Formula  Symmetry  Functional  Result
Mg2Rh  I4/mmm  r²SCAN  avg. Bader vol. (Mg) 6.8 Å³; avg. Bader vol. (Rh) 37.0 Å³
Na3Nd2ErS6  C2/m  r²SCAN  avg. Bader vol. (Na) 9.5 Å³; avg. Bader vol. (Nd) 18.8 Å³; avg. Bader vol. (Er) 14.9 Å³; avg. Bader vol. (S) 33.9 Å³
CaIr4Ge2  P4_2/mnm, no. 136  r²SCAN  avg. Bader vol. (Ca) 12.8 Å³; avg. Bader vol. (Ir) 18.7 Å³; avg. Bader vol. (Ge) 14.2 Å³
CaSc2Cu3  P4/mmm  r²SCAN  avg. Bader vol. (Ca) 14.7 Å³; avg. Bader vol. (Sc) 11.7 Å³; avg. Bader vol. (Cu) 24.2 Å³
CaLa3Pt3  R-3, no. 148  r²SCAN  avg. Bader vol. (Ca) 14.4 Å³; avg. Bader vol. (La) 25.6 Å³; avg. Bader vol. (Pt) 36.3 Å³
Li3Mg2SbO6  C2/m, no. 12  r²SCAN  avg. Bader vol. (Li) 3.1 Å³; avg. Bader vol. (Mg) 4.5 Å³; avg. Bader vol. (Sb) 8.7 Å³; avg. Bader vol. (O) 14.4 Å³
MnNi4Pt4  I4/mmm  r²SCAN  avg. Bader vol. (Mn) 9.6 Å³; avg. Bader vol. (Ni) 10.5 Å³; avg. Bader vol. (Pt) 16.7 Å³
Ca3Th2HfAs6  C2/m, no. 12  r2SCAN+rVV10  avg. Bader vol. (Ca) 14.1 Å³; avg. Bader vol. (Th) 22.5 Å³; avg. Bader vol. (Hf) 15.0 Å³; avg. Bader vol. (As) 34.3 Å³
Ti4CuGaN2  P-6m2, no. 187  r²SCAN  avg. Bader vol. (Ti) 9.7 Å³; avg. Bader vol. (Cu) 19.2 Å³; avg. Bader vol. (Ga) 20.6 Å³; avg. Bader vol. (N) 11.2 Å³
YRu2IrC  P4/mmm, no. 123  r²SCAN  avg. Bader vol. (Y) 12.7 Å³; avg. Bader vol. (Ru) 16.3 Å³; avg. Bader vol. (Ir) 18.4 Å³; avg. Bader vol. (C) 7.7 Å³
KVP2S7  C2, no. 5  r²SCAN  avg. Bader vol. (K) 23.5 Å³; avg. Bader vol. (V) 10.0 Å³; avg. Bader vol. (P) 10.3 Å³; avg. Bader vol. (S) 30.0 Å³
Y4Ru3Ag  P4/mmm, no. 123  r²SCAN  avg. Bader vol. (Y) 14.9 Å³; avg. Bader vol. (Ru) 26.5 Å³; avg. Bader vol. (Ag) 24.3 Å³
AgPdSe4  P2/m, no. 10  r²SCAN  avg. Bader vol. (Ag) 19.5 Å³; avg. Bader vol. (Pd) 16.1 Å³; avg. Bader vol. (Se) 24.5 Å³
Y3Rh2Cu  P-3m1, no. 164  r²SCAN  avg. Bader vol. (Y) 15.2 Å³; avg. Bader vol. (Rh) 27.1 Å³; avg. Bader vol. (Cu) 21.4 Å³
TiVMn  Imma, no. 74  r²SCAN  avg. Bader vol. (Ti) 11.6 Å³; avg. Bader vol. (V) 14.3 Å³; avg. Bader vol. (Mn) 17.2 Å³
Pd4AuS  C2/c, no. 15  r²SCAN  avg. Bader vol. (Pd) 15.9 Å³; avg. Bader vol. (Au) 18.7 Å³; avg. Bader vol. (S) 13.5 Å³
LiTl3Br4  Pmn2_1, no. 31  r2SCAN+rVV10  avg. Bader vol. (Li) 4.0 Å³; avg. Bader vol. (Tl) 33.8 Å³; avg. Bader vol. (Br) 42.3 Å³
Mg4ZnTa3N8  R-3m  r²SCAN  avg. Bader vol. (Mg) 4.7 Å³; avg. Bader vol. (Zn) 8.7 Å³; avg. Bader vol. (Ta) 9.8 Å³; avg. Bader vol. (N) 13.7 Å³
Au6GeBi2  P-3m1  r²SCAN  avg. Bader vol. (Au) 20.9 Å³; avg. Bader vol. (Ge) 14.9 Å³; avg. Bader vol. (Bi) 23.2 Å³
YMgAuGa  F-43m, no. 216  r²SCAN  avg. Bader vol. (Y) 15.3 Å³; avg. Bader vol. (Mg) 6.5 Å³; avg. Bader vol. (Au) 32.3 Å³; avg. Bader vol. (Ga) 27.2 Å³
Rb2In2B2P4O16(OH)2  P-1, no. 2  r²SCAN  avg. Bader vol. (Rb) 24.8 Å³; avg. Bader vol. (In) 11.5 Å³; avg. Bader vol. (H) 2.5 Å³; avg. Bader vol. (B) 1.1 Å³; avg. Bader vol. (P) 2.8 Å³; avg. Bader vol. (O) 15.6 Å³
YPd4Al8  I4/mmm  r²SCAN  avg. Bader vol. (Y) 15.7 Å³; avg. Bader vol. (Pd) 25.4 Å³; avg. Bader vol. (Al) 11.4 Å³
Nd3Pt7Sb4  C2/m, no. 12  r²SCAN  avg. Bader vol. (Nd) 18.7 Å³; avg. Bader vol. (Pt) 21.9 Å³; avg. Bader vol. (Sb) 20.9 Å³
lead diselenite  P2_1/c, no. 14  r²SCAN  avg. Bader vol. (Pb) 23.1 Å³; avg. Bader vol. (Se) 15.0 Å³; avg. Bader vol. (O) 15.1 Å³